| formula | system | functional | remark | ¹⁷O quadrupole coupling C_Q (eQV_zz/h) [MHz] |
|---|---|---|---|---|
| low-density amorphous structure of InGaZnO4 at 5.24 grams per cubic centimetre | O atom (bonded to 2 In and 2 Ga; to 2 In and 1 Ga without the defect; 2.82 Å from the defect) at an O vacancy holding two H (charge +2; as one H on metal and a hydroxyl; the missing O was bonded to 1 In, 1 Ga and 1 Zn; nearest metals Ga at 1.6 Å, Zn at 2.0 Å, Zn at 3.0 Å, In at 3.0 Å and In at 3.6 Å) | LAK on r²SCAN geometries | such values missed their lab check; a learned potential made the glass | 2.78 |